Calculated properties

4H-SiC [P63mc], P on Si's site next to a vacancy of Si, 4H polytype, charge 0, spin 3/2, on the hexagonal site of Si and the quasi-cubic site of Si, about Cs symmetry, nucleus: C with 1 P at 1.75 Å and 2 Si at 1.86 Å, 3.4 Å from the atom with the most spin | HSE06 | A_iso(¹³C): 42.2 MHz | anisotropic ¹³C HFC A_aniso (A∥ = A_iso + 2A_aniso): 11.9 MHz | spin-up minus spin-down electron count in the atom's Voronoi cell: 0.392 electrons | s-projected spin magnetization within the atom's PAW sphere: 0.024 electrons | N_p↑ − N_p↓ in the atom's PAW sphere: 0.206 electrons